DFT results

Within LC-ωPBE-D3(BJ)/SMD//B3LYP-D4, the aqueous cleavage of the Si-As bond of SiH2(OH)-AsH2 (a cluster model of arsenic-doped silicon) by HF with H3O⁺ (3 further explicit waters, etchant at 1 mol/L, its parts already together, associative path) (remark: this method missed its lab check; in ωB97M-V/SMD it lies below a neighboring minimum, so is no barrier from that side) is found to have a TS3 free energy referenced to the free reactants (H transfer, 25 °C) of 15.0 kJ mol⁻¹. the breaking of the Si-N bond by F⁻(aq) in silicon nitride modeled as the cluster Si(NH₂)₂(OH)-NHSiH₃ (4 further explicit waters, etchant at 1 mol/L, associative path) was studied in PBE0-D3(BJ)/SMD//B3LYP-D4 (remark: this method missed its lab check; in ωB97M-V/SMD it lies below a neighboring minimum, so is no barrier from that side), where its free energy of the third transition state (Si-N bond breaking with hydrogen transfer) with respect to the isolated reactants at 25 °C equals 51.7 kJ mol⁻¹. the aqueous cleavage of the Si-C bond of SiH-CH2 at a corner of the cage Si4(CH2)6, whose other corners bear H (a cluster model of SiC) by acid hydrolysis with H3O⁺ (3 further explicit waters, etchant at 1 mol/L, dissociative path) was studied in ωB97M-V/SMD//B3LYP-D4 (remark: this method missed its lab check; no saddle was found, so a constrained structure stands in for it; in ωB97M-V/SMD it lies below a neighboring minimum, so is no barrier from that side; probably too high, as the hydronium must stay beside the bond), where its ΔG(25 °C) for separated reactants → TS3 (H transfer accompanying Si–O formation) equals 168.1 kJ mol⁻¹. Within r2SCAN-D4/SMD//B3LYP-D4, the HF₂⁻-induced splitting of the Si–N bond of the water-solvated silicon nitride cluster Si(NHSiH₃)F₂-NHSiH₃ (3 further explicit waters, etchant at 1 mol/L, associative path) (remark: this method missed its lab check) is found to have a relative Gibbs energy of the third transition state (Si-O bond formation, 25 °C, separated reactants = 0) of 18.4 kJ mol⁻¹, a ΔG(separated reactants → adduct Int4) at 25 °C of -3.1 kJ mol⁻¹ and a free-energy change at 25 °C on going from the separated reactants to the fourth transition state (in which Si–N breaks and H is transferred) of -1.6 kJ mol⁻¹.